DFT results

| Compound | Symmetry | Case | Method | Remark | Result |
|---|---|---|---|---|---|
| MgRb₃H₅ | I4/mcm | Ga incorporated on the Mg sublattice, 1 out of 4 | r2SCAN | - | computed largest energy gap near the Fermi level 3.361 eV; computed energy of the lowest unoccupied state relative to the highest occupied state 0.000 eV |
| ThBaK₂S₄ | P2/m | Nb incorporated on the Th sublattice, 1 out of 4 | HSE06 | doubtful | computed largest energy gap near the Fermi level 1.891 eV |